compound; symmetry; system; functional; remark; a_iso(⁹¹Zr) [MHz]
monoclinic ZrO2; #14; Al_Zr–H_i pair, charge -1, spin 1/2, about C1 symmetry, nucleus: Zr with 7 O at 2.08 to 2.41 Å, with the most spin; DD-PBE0 on HSE06 geometries; "hardly checked against measurements for such a metal; this charge is never the stable one; much of the isotropic part may be the PAW potential's error; the isotropic part is numerically unsure by about 3 MHz; the orbital term is left out, and may be large; the isotropic part lacks core polarization"; 69.6
ordered Hf0.5Zr0.5O2; #7; Si_Hf–Si_Hf pair, polar orthorhombic phase, Hf and Zr in alternate (001) planes, charge -1, spin 1/2, about C1 symmetry, nucleus: Zr with 8 O at 2.15 to 2.62 Å, with the most spin; HSE06 hybrid DFT; "hardly checked against measurements for such a metal; this charge is never the stable one; much of the isotropic part may be the PAW potential's error; the isotropic part is numerically unsure by about 3 MHz; the orbital term is left out, and may be large; the isotropic part lacks core polarization"; 119